Calculated properties

## NbGaMg2N4 (space group #31)
DFT-r2SCAN results
mean atoms-in-molecules (AIM) basin volume for Mg: 5.3 Å³
mean atoms-in-molecules (AIM) basin volume for Ga: 9.6 Å³
mean atoms-in-molecules (AIM) basin volume for Nb: 11.6 Å³
mean atoms-in-molecules (AIM) basin volume for N: 17.4 Å³

## Y6PdSe3S2 (space group C2/m)
DFT-r2SCAN results
mean atoms-in-molecules (AIM) basin volume for Y: 15.8 Å³
mean atoms-in-molecules (AIM) basin volume for Pd: 33.1 Å³
mean atoms-in-molecules (AIM) basin volume for Se: 31.7 Å³
mean atoms-in-molecules (AIM) basin volume for S: 27.7 Å³

## Ga5Sr2Ge (space group #63)
DFT-r2SCAN results
mean atoms-in-molecules (AIM) basin volume for Sr: 19.3 Å³
mean atoms-in-molecules (AIM) basin volume for Ga: 22.3 Å³
mean atoms-in-molecules (AIM) basin volume for Ge: 30.1 Å³

## PdCo2Zr5 (space group #140)
DFT-r2SCAN results
mean atoms-in-molecules (AIM) basin volume for Zr: 16.3 Å³
mean atoms-in-molecules (AIM) basin volume for Co: 20.3 Å³
mean atoms-in-molecules (AIM) basin volume for Pd: 26.6 Å³

## VFeRuSi (space group F-43m)
DFT-r2SCAN results
mean atoms-in-molecules (AIM) basin volume for V: 9.0 Å³
mean atoms-in-molecules (AIM) basin volume for Fe: 11.2 Å³
mean atoms-in-molecules (AIM) basin volume for Ru: 16.4 Å³
mean atoms-in-molecules (AIM) basin volume for Si: 12.1 Å³

## NaK3Rb2I6 (space group #12)
r2SCAN+rVV10 results
mean atoms-in-molecules (AIM) basin volume for Rb: 29.5 Å³
mean atoms-in-molecules (AIM) basin volume for K: 23.1 Å³
mean atoms-in-molecules (AIM) basin volume for Na: 11.4 Å³
mean atoms-in-molecules (AIM) basin volume for I: 62.8 Å³

## Hf6Ga2Al (space group P-62m)
DFT-r2SCAN results
mean atoms-in-molecules (AIM) basin volume for Hf: 18.4 Å³
mean atoms-in-molecules (AIM) basin volume for Ga: 23.8 Å³
mean atoms-in-molecules (AIM) basin volume for Al: 21.9 Å³

## Mg13Ag3 (space group P-6m2)
DFT-r2SCAN results
mean atoms-in-molecules (AIM) basin volume for Mg: 10.2 Å³
mean atoms-in-molecules (AIM) basin volume for Ag: 55.4 Å³

## NiYB4 (space group #139)
DFT-r2SCAN results
mean atoms-in-molecules (AIM) basin volume for Y: 13.2 Å³
mean atoms-in-molecules (AIM) basin volume for Ni: 11.4 Å³
mean atoms-in-molecules (AIM) basin volume for B: 8.8 Å³

## Ba4(HF2)(PF6)3F4 (space group P-1)
DFT-r2SCAN results
mean atoms-in-molecules (AIM) basin volume for Ba: 24.4 Å³
mean atoms-in-molecules (AIM) basin volume for P: 2.1 Å³
mean atoms-in-molecules (AIM) basin volume for H: 0.9 Å³
mean atoms-in-molecules (AIM) basin volume for F: 14.1 Å³

## ZnCa2SrN (space group #123)
r2SCAN+rVV10 results
mean atoms-in-molecules (AIM) basin volume for Sr: 20.7 Å³
mean atoms-in-molecules (AIM) basin volume for Ca: 16.1 Å³
mean atoms-in-molecules (AIM) basin volume for Zn: 49.4 Å³
mean atoms-in-molecules (AIM) basin volume for N: 21.4 Å³

## WNd2C2 (space group #136)
DFT-r2SCAN results
mean atoms-in-molecules (AIM) basin volume for Nd: 20.4 Å³
mean atoms-in-molecules (AIM) basin volume for W: 18.4 Å³
mean atoms-in-molecules (AIM) basin volume for C: 14.4 Å³